compound & space group & system & theory & remark & isotropic ¹⁷O hyperfine constant A_iso [MHz] & electron–nuclear dipolar coupling constant T for ¹⁷O (A∥ = A_iso + 2T) [MHz] & ¹⁷O nuclear quadrupole coupling e²Qq/h [MHz] & N↑ − N↓ in the atom's Voronoi cell [electrons] \\
\hline
ferroelectric orthorhombic HfO2 & - & C(O)–Si(Hf) complex, charge -1, spin 1/2, on the O site with 4 Hf at a mean 2.18 Å, about C1 symmetry, nucleus: O with 3 Hf at 2.03 to 2.10 Å, 2.48 Å from the atom with the most spin & DD-PBE0 on HSE06 geometries & this charge is never the stable one; the electron may be partly the host's own & -41.7 & -10.3 & -0.79 & 0.068 \\
theta-Al2O3 & C2/m & F on O's site next to N on O's site, charge -1, spin 1/2, on the O site with 3 Al at a mean 1.83 Å and the O site with 4 Al at a mean 1.93 Å, about C1 symmetry, nucleus: O with 3 Al at 1.77 to 1.79 Å, 1.77 Å from the atom with the most spin & DD-PBE0 on HSE06 geometries & this charge is never the stable one & -166 & -11.9 & 2.81 & 0.090 \\